We ran DFT-r2SCAN on MgPd₂Ag₆ [C2/m, no. 12] and found that its σ_abs/V for a small spherical nanoparticle in water at λ = 400–700 nm is 32 μm²/μm³ and its σ_abs/V for a small spherical nanoparticle in water at λ = 700–1350 nm is 2.2 μm²/μm³.
We ran r2SCAN+rVV10 on La₆AsS₅ [C2/m, no. 12] and found that its bare conduction-electron plasma energy Ep is 4.87 eV, its lowest bare plasma energy over all polarisations is 4.79 eV, its lowest volume plasmon energy Ep is 2.05 eV, its width of the transparent region above the plasmon frequency is 0.00 eV, its quasi-static Q_LSPR (−ε1/ε2) at 633 nm is 0.45 and its solar absorptance αs (opaque) is 44 %.
When Y₂Cu₂Sb [P4/mbm, no. 127] is calculated with DFT-r2SCAN, the bare conduction-electron plasma energy Ep is 3.01 eV, the lowest bare plasma energy over all polarisations is 2.59 eV, the lowest volume plasmon energy Ep is 14.40 eV, the solar absorptance αs (opaque) is 45 %, the T_lum (film thickness 10 nm) is 23 % and the width of the hyperbolic frequency range is 0.00 eV.
We ran DFT-r2SCAN on MgHgS2 [P-4m2] and found that its bulk-to-shear modulus ratio is 3.40, its P-wave velocity VP is 4.07 km s⁻¹, its sound velocity vT (shear mode) is 1.87 km s⁻¹, its Debye velocity is 2.11 km s⁻¹, its characteristic Debye temperature Θ is 217 K and its κ_min is 0.52 W/m·K.
When Ac₂C₂I [C2/c, no. 15] is calculated with r2SCAN+rVV10, the avg. Bader charge (Ac) is 1.72 e, the avg. Bader charge (C) is -1.30 e and the avg. Bader charge (I) is -0.84 e.
When Ir₂PtZn₄ [Cmmm, no. 65] is calculated with DFT-r2SCAN, the 44 component of the elastic stiffness tensor in Voigt notation is 38.2 GPa, the 55 component of the elastic stiffness tensor in Voigt notation is 78.3 GPa and the 66 component of the elastic stiffness tensor in Voigt notation is 97.8 GPa.
We ran DFT-r2SCAN on ScAg2Zn2 [Cm] and found that its L* is 79, its CIE a* is 1, its yellowness (b*) is 12 and its colour coordinate C* (CIELAB) is 12.
We ran DFT-r2SCAN on VFeAl [I4mm] and found that its electron occupation of the 3d subshell per vanadium atom is 4.0, its V 3d-band center vs. EF (occupied states) is -1.93 eV, its electron occupation of the 3d subshell per iron atom is 6.9, its Fe 3d-band center vs. EF (occupied states) is -2.37 eV, its electron occupation of the 3p subshell per aluminum atom is 2.5 and its Al 3p-band center vs. EF (occupied states) is -3.61 eV.
When FePt9Al2 [P4/mmm] is calculated with DFT-r2SCAN, the maximum sphere-projected spin moment is 3.62 Bohr magnetons.
When NdAlH₆ [R3̄m, no. 166] is calculated with DFT-r2SCAN, the electron DOS effective mass is 0.38 m_e, the effective DOS Nc (T = 300 K) is 5.9e+18 per cm³, the E_CB2 − E_CB1 is 1.31 eV, the hole effective mass mp* is 0.84 m_e, the density of states effective mass of holes is 2.5 m_e and the valence-band effective DOS at 300 K is 9.7e+19 per cm³.
We ran DFT-HSE06 on C₈H₁₁FN₆O₇ [Cc, no. 9] and found that its calculated smallest direct gap is 3.56 eV and its calculated fundamental gap including spin–orbit effects is 3.54 eV.
When Cs₄RuO₅ [C2, no. 5] is calculated with DFT-HSE06, the calculated bandgap energy is 2.5 eV.